Computed values

Calculations on GeSi2O6 in I212121 with r²SCAN yield a net magnetic moment of 0.00 μB/atom.